* cubic Y2O3 (Ia-3), F on O's site next to Ge on Y's site, charge 0, on the Y site with 6 O at 2.28 Å: r2SCAN (remark: such values missed their lab check) initial-state ΔE$_B$(O 1s) w.r.t. perfect crystal (one atom at r = 3.7 Å from defect center, higher-valued of 2 site types at this r) -0.01 eV
* hexagonal La$_2$O$_3$, hafnium–nitrogen complex (Hf$_{\mathrm{La}}$–N$_{\mathrm{O}}$), charge 0, on the O site with 4 La at 2.37 to 2.45 Å: r2SCAN (remark: such values missed their lab check) initial-state O 1s core-level binding-energy shift relative to the perfect crystal, averaged over 3 atoms 2.2 Å from the defect center 0.45 eV, initial-state O 1s core-level binding-energy shift relative to the perfect crystal, averaged over 3 atoms 3.9 Å from the defect center 0.00 eV, O 1s BE(defective) − BE(pristine), initial state only, 3-atom mean for the lower-valued of 2 kinds of site at 4.0 Å from the defect centre -0.16 eV, initial-state ΔE$_B$(O 1s) w.r.t. perfect crystal (one atom at r = 4.0 Å from defect center, higher-valued of 2 site types at this r) 0.05 eV
* HfZrO$_4$ (Pc, no. 7), yttrium–hydrogen complex (Y$_{\mathrm{Zr}}$–H$_{\mathrm{i}}$), polar orthorhombic phase, Hf and Zr in alternate (001) planes, charge -2: r2SCAN (remark: such values missed their lab check) ΔE$_B$(O 1s) w.r.t. perfect bulk (initial-state approx., 1 atom, 1.9 Å from defect center) -0.50 eV, ΔE$_B$(O 1s) w.r.t. perfect bulk (initial-state approx., 1 atom, 2.0 Å from defect center) -0.53 eV, ΔE$_B$(O 1s) w.r.t. perfect bulk (initial-state approx., 1 atom, 2.3 Å from defect center) -0.37 eV, ΔE$_B$(O 1s) w.r.t. perfect bulk (initial-state approx., 1 atom, 2.5 Å from defect center) -0.04 eV, ΔE$_B$(O 1s) w.r.t. perfect bulk (initial-state approx., 1 atom, 2.8 Å from defect center) -0.51 eV, oxygen 1s initial-state core-level shift (CLS) in binding energy with respect to the pristine crystal, for the one atom with the lower value among 2 inequivalent types 3.1 Å from the center of the defect -0.26 eV
* baddeleyite (ZrO$_2$), beryllium dopant on a zirconium site (Be$_{\mathrm{Zr}}$), charge 0: r2SCAN (remark: such values missed their lab check; metastable, as the same atoms form a lower defect) ΔE$_B$(O 1s) w.r.t. perfect bulk (initial-state approx., 1 atom, 1.7 Å from defect center) -0.09 eV, oxygen 1s initial-state core-level shift (CLS) in binding energy with respect to the pristine crystal, for the one atom with the lower value among 2 inequivalent types 1.8 Å from the center of the defect -0.15 eV, initial-state ΔE$_B$(O 1s) w.r.t. perfect crystal (one atom at r = 1.8 Å from defect center, higher-valued of 2 site types at this r) 0.04 eV, ΔE$_B$(O 1s) w.r.t. perfect bulk (initial-state approx., 1 atom, 2.3 Å from defect center) 1.45 eV, ΔE$_B$(O 1s) w.r.t. perfect bulk (initial-state approx., 1 atom, 2.4 Å from defect center) 1.96 eV, ΔE$_B$(O 1s) w.r.t. perfect bulk (initial-state approx., 1 atom, 2.7 Å from defect center) -0.55 eV
* monoclinic HfO$_2$, magnesium–titanium complex (Mg$_{\mathrm{Hf}}$–Ti$_{\mathrm{Hf}}$), charge -2: r2SCAN (remark: such values missed their lab check) O 1s binding energy shift from the defect-free crystal in the initial-state approximation, for one atom 2.9 Å from the defect centre (highest value of 3 site types at this distance) -0.68 eV, ΔE$_B$(O 1s) w.r.t. perfect bulk (initial-state approx., 1 atom, 3.0 Å from defect center) -0.59 eV, ΔE$_B$(O 1s) w.r.t. perfect bulk (initial-state approx., 1 atom, 3.2 Å from defect center) -0.36 eV, ΔE$_B$(O 1s) w.r.t. perfect bulk (initial-state approx., 1 atom, 3.6 Å from defect center) -0.39 eV, ΔE$_B$(O 1s) w.r.t. perfect bulk (initial-state approx., 1 atom, 3.9 Å from defect center) -0.88 eV, oxygen 1s initial-state core-level shift (CLS) in binding energy with respect to the pristine crystal, for the one atom with the lower value among 2 inequivalent types 4.1 Å from the center of the defect -0.86 eV
* rutile (TiO$_2$), molybdenum dopant on a titanium site (Mo$_{\mathrm{Ti}}$), charge +2: r2SCAN (remark: such values missed their lab check) oxygen 1s initial-state core-level shift (CLS) in binding energy with respect to the pristine crystal, for the one atom with the lower value among 2 inequivalent types 3.6 Å from the center of the defect -0.07 eV, oxygen 1s initial-state chemical shift in binding energy, referenced to the perfect lattice and averaged over the 2 atoms in the higher-valued of 2 distinct sets lying 3.6 Å from the centre of the defect 0.00 eV, initial-state O 1s core-level binding-energy shift relative to the perfect crystal, averaged over 2 atoms 4.6 Å from the defect center 0.13 eV
* HfSiO4 (I41/amd), N on O's site next to Ti on Hf's site, charge -1: r2SCAN (remark: such values missed their lab check) initial-state O 1s core-level binding-energy shift relative to the perfect crystal, averaged over 2 atoms 3.3 Å from the defect center -0.29 eV, ΔE$_B$(Si 2p) w.r.t. perfect bulk (initial-state approx., 1 atom, 3.4 Å from defect center) -0.51 eV, ΔE$_B$(O 1s) w.r.t. perfect bulk (initial-state approx., 1 atom, 3.4 Å from defect center) -0.36 eV, initial-state O 1s core-level binding-energy shift relative to the perfect crystal, averaged over 2 atoms 3.5 Å from the defect center -0.33 eV
* beta-Ga2O3 (C2/m), Zr on Ga's site next to interstitial H, charge 0, on the Ga site with 6 O at 1.94 to 2.07 Å: r2SCAN (remark: such values missed their lab check) initial-state O 1s core-level binding-energy shift relative to the perfect crystal, averaged over 2 atoms 1.8 Å from the defect center -0.12 eV, oxygen 1s initial-state core-level shift (CLS) in binding energy with respect to the pristine crystal, for the one atom with the lower value among 2 inequivalent types 2.5 Å from the center of the defect 0.12 eV, initial-state ΔE$_B$(O 1s) w.r.t. perfect crystal (one atom at r = 2.5 Å from defect center, higher-valued of 2 site types at this r) 0.31 eV, ΔE$_B$(O 1s) w.r.t. perfect bulk (initial-state approx., 1 atom, 2.6 Å from defect center) -0.28 eV, ΔE$_B$(O 1s) w.r.t. perfect bulk (initial-state approx., 1 atom, 2.8 Å from defect center) -0.06 eV, initial-state O 1s core-level binding-energy shift relative to the perfect crystal, averaged over 2 atoms 3.1 Å from the defect center -0.04 eV